Computed values

crystal; symmetry; method; lowest optical phonon at the zone centre (negative if imaginary) [cm⁻¹]
Ba2Cu3; R-3m; MACE-MPA-0 (machine-learned potential); 56.43
Ag2HgSnSe3Te; Cm; MACE-MPA-0+D3(BJ) (machine-learned potential); 13.47
C4H6N6S3; C2/c; rVV10; 43.34
Be2Cd3SSe4; I-4m2; DFT (PBEsol); 23.88